| formula | space group | case | method | remark | CBM effective mass [m₀] |
|---|---|---|---|---|---|
| AgGaGeSe4 | I-4 | - | GAM | - | 0.17 |
| trirutile MgTa2O6 | - | -4.5% equibiaxial strain in (001) | DFT-PBEsol | doubtful | 1.11 |
| TiW2O8 | P-3m1 | - | rev-vdW-DF2 | - | 0.87 |
| C26H18N4Ni | Cmc2_1 | under 6 GPa pressure | DFT (LDA) | - | 1.82 |
| FeSi2 | Cmce | - | DFT-PBEsol | - | 5.36 |
| CsYCl2Br2 | R3m | - | DFT-r2SCAN | doubtful | 2.00 |
| SrO2 | C2/c | - | MS-B86bl | doubtful: the differences between the cells may be largely numerical noise or rounding | 1.03 |
| In3ScO6 | R-3 | - | DFT-r2SCAN | - | 0.27 |
| PbTaNO2 | P4/mmm | in the unit cell of BaTaNO2 | LDA (VWN) | doubtful | 0.47 |
| InSH | Pm | under uniaxial strain of +2% in the [001] direction, other dimensions fixed | r2SCAN+D3(BJ) | - | 0.32 |
| BeGa2SiN4 | I-42m | - | DFT-r2SCAN | - | 0.34 |
| ordered Cd0.75Zn0.25Se | P-43m | - | MS-PBEl | - | 0.09 |
| MgNb2O6 | P-31m | in the unit cell of MgV2O6 | DFT-PBEsol | doubtful | 1.31 |
| ordered CdS0.25Se0.75 | Pmm2 | - | TASK | - | 0.16 |
| CaSeF | C2/m | - | HSEsol+SOC | - | 0.68 |
| Bi2CuAgO4 | P-6m2 | in the unit cell of Y2CuAgO4 | DFT-r2SCAN | - | 0.39 |